DFT results

ωB97M-V//PBE0-D3(BJ) predicts that the gas-phase reaction Co(EtCp)2 → Co(EtCp)(CH3) + cyclo[C(CH2)CHCHCHCH] (remark: not checked against measurements; a ground state's spin is unsure) has a reaction enthalpy at 298 K of 256.6 kJ/mol.

DFT (r2SCAN) gives an O atom (bonded to 2 In and 2 Ga; 2.50 Å from the defect) at an O vacancy holding one H (charge -1; as H on metal; the missing O was bonded to 1 In and 2 Ga; nearest metals Ga at 1.7 Å, In at 1.8 Å, Ga at 2.3 Å, Ga at 3.2 Å and Ga at 3.3 Å) in a-InGaZnO (In:Ga:Zn = 1:4:1) (remark: such values missed their lab check; a learned potential made the glass; metals trap two of the electrons, and in HSE06 such forms are almost never as stable as charge +1) a quadrupole coupling C_Q of ¹⁷O of 3.26 MHz and a field-gradient asymmetry η of 0.64.

HSE06 on r2SCAN geometries predicts that an O atom (bonded to 1 In and 2 Zn at 1.88 to 2.01 Å) in low-density a-InGaZnO4 (ρ = 4.75 g/cm³) (pristine, quenched model 8) (remark: such values missed their lab check; a learned potential made the glass) has a quadrupole coupling C_Q of ¹⁷O of 5.19 MHz.

hybrid DFT (HSE06) predicts that wurtzite Al0.75Sc0.25N with substitutional Be on 12.5% of cations, charge-compensated by N vacancies on 4.17% of the N sublattice (relaxed lattice parameters and positions (zero stress), one Al30Sc12Be6N46 SQS, no configurational averaging) (remark: not checked against measurements) has a lattice constant a of 3.203 Å and a lattice constant c of 4.969 Å.

RPBE//rev-vdW-DF2 predicts that NiI2 adsorbed on the Al/Ni termination of NiAl(110) (remark: the same calculation in rev-vdW-DF2 missed its lab check on binding energies) has a harmonic free energy of adsorption at 10 Pa (200 °C) of -0.91 eV, a harmonic free energy of adsorption at 10 Pa (300 °C) of -0.63 eV and a harmonic free energy of adsorption at 10 Pa (400 °C) of -0.36 eV.

transition-state theory on optB88-vdW//r2SCAN+rVV10 gives the reaction O-H* + HfCp2Cl2 → O-Hf(C5H5)2Cl* + HCl (HfCp2Cl2 = dichlorobis(cyclopentadienyl)hafnium) on amorphous TiO2 with 4.1 OH per nm² (1.46 nm² cell, gas at 10 Pa) (remark: r2SCAN+rVV10 missed its lab check on sticking probabilities; a lower path may exist; one patch of a glass that a learned potential made; the saddle covers only part of the step) a log10 of the net rate per site in s⁻¹, ignoring competing reactions (150 °C) of 3.9, a log10 of the net rate per site in s⁻¹, ignoring competing reactions (250 °C) of 3.9, a log10 of the net rate per site in s⁻¹, ignoring competing reactions (350 °C) of 3.1 and a log10 of the net rate per site in s⁻¹, ignoring competing reactions (450 °C) of 2.4.

DFT (r2SCAN) predicts that As on Ga's site at the Ga core of the Frank partial of vacancy type in GaAs (space group F-43m) (Burgers vector 1/3⟨111⟩, line along ⟨110⟩, fault plane (111), lowest core structure found, one defect per 16.0 Å of line) has a distance from As to its nearest atom (at the core, charge 0) of 2.46 Å, a Löwdin charge of As (at the core, charge 0) of 0.13 e, a distance of its best site from the core's centre (charge 0) of 1.2 Å and an excess Voronoi volume of its best site in the clean core (charge 0) of 9.4 %.

HSE06-D3(BJ)//r2SCAN+rVV10 gives tricarbonyl(trimethylenemethane)ruthenium adsorbed on a full inhibitor layer of acetylacetone (enol) (bound by Hacac + OH* → C5H7O2* + H2O; 3.3 per nm²), less one molecule per cell, on a-HfO2 with an OH site density of 6.7 sites/nm² (in-plane cell area 1.19 nm²) (remark: not checked against measurements; one patch of a glass that a learned potential made) a molecular adsorption energy (negative if bound) of -0.56 eV.

HSE06-D3(BJ)//r2SCAN+rVV10 predicts that the reaction BH2* → BH* + H* (decomposition of an adsorbed fragment; the group's H moves to a surface Ge atom that is two bonds from its site, and its B atom bonds to a surface Ge atom that is bonded to its site) at the two atoms of one dimer (Ge-BH2 and Ge-H) on otherwise clean Ge(001)-2×1, strained by −3.0% in its plane (2.41 nm² cell) (remark: not checked against measurements; the surface rearranged as it relaxed) has a reaction energy of 0.65 eV.

r2SCAN+rVV10 gives a 2-atom Ru cluster on a single sheet of h-BN (lowest-energy structure found, unreacted with the surface) (remark: this method missed its lab check) a binding energy per atom against isolated adatoms (positive if bound) of 1.08 eV, an energy to detach one atom as an isolated adatom of 2.17 eV, an energy per atom relative to the bulk metal of 4.70 eV and a binding energy per atom against free atoms (positive if bound) of 1.97 eV.

rev-vdW-DF2 gives B–N bond cleavage in adsorbed BN on Ir(111), leaving B* and N* a B-N distance in the transition state (breaking bond) of 2.23 Å, a magnitude of the transition state's imaginary frequency (rigid slab) of 280 cm-1, a net Bader charge on the adsorbate in the transition state of -0.18 e and a zero-point correction to the forward barrier of -0.03 eV.

DFT (PBEsol) predicts that AlPt2 (space group Pnma) (r2SCAN-optimized geometry with lattice parameters b < a < c) has a ballistic conductance per area (across the (111) plane) of 0.468 ×10¹⁵ S/m².

ωB97X-D3(BJ) gives gaseous SnHCl2⁺ (singlet, cation of: dichlorohydridotin) a zero-point energy of 0.251 eV.

DFT (PBEsol) predicts that an isolated [100] wire in vacuum, 1.74 nm in diameter, of AlCo (space group Pm-3m) (Al30Co30 per period, 60 atoms in total) (remark: this method missed its lab check on elements' work functions) has a work function of 4.42 eV.

RPBE//rev-vdW-DF2 gives *CH2CHCH2O → *CH2CHCH2 + *O over Co(0001) (remark: not checked against measurements) a reaction energy (each species adsorbed separately) of -0.70 eV.

r2SCAN+rVV10 predicts that the reaction Mo(CO)6 → Mo(CO)5* + CO at a full inhibitor layer of benzotriazole (bound by benzotriazole + OH* → C6H4N3* + H2O; 2.1 per nm²), less one molecule per cell, on a-SiO2 with an OH site density of 4.1 sites/nm² (in-plane cell area 1.45 nm²) (remark: one patch of a glass that a learned potential made; the reference layer relaxed to a lower form; the slab has a lower form) has a Bader charge of the reacting O atom at the transition state of -1.51 e, a Bader charge of the reacting Mo atom at the transition state of 1.46 e and a Bader charge of the reacting C atom at the transition state of 1.14 e.